DFT results

According to PBEsol, MoNV2 [P4/nmm] has a formation energy of -0.4 eV per atom.
At the r²SCAN level, BaHSe2Y [P4/mmm] shows a formation energy of -1.8 eV per atom.
At the PBEsol+D3(BJ) level, Bi2Se3 [P-3m1] shows a formation energy of -0.4 eV per atom. In experiments on Bi2Se3 (tetradymite type, R-3m), the formation enthalpy is -140 kJ/mol, or -0.29 eV/atom (273 K).
At the r²SCAN level, Ca4SbSe2Cl [I4/mmm] shows a formation energy of -2.0 eV per atom.
According to PBEsol, ordered Mg0.4Zn0.6S0.2Se0.8 [R3m] has a formation energy of -0.9 eV per atom.
According to PBEsol, C7Hf3Si4 [R3m] has a formation energy of -0.1 eV per atom.
According to PBEsol, FeGaMnV [P4_222] has a formation energy of -0.3 eV per atom.
According to PET-MAD-S 1.6 (machine-learned potential), Cd5Se3Te3Zn [P3m1] has a formation energy of -0.7 eV per atom.
At the MS0 level, AuHf8Ru3 [P4/mmm] shows a formation energy of -0.5 eV per atom.
According to HSE06, AgCsPdSe2 [Imm2] has a formation energy of -0.5 eV per atom.
At the PBEsol level, Ge2HfMo2Ta [P4mm] shows a formation energy of -0.3 eV per atom.
At the r²SCAN level, CsFO3PbSi [P-6m2] shows a formation energy of -2.2 eV per atom.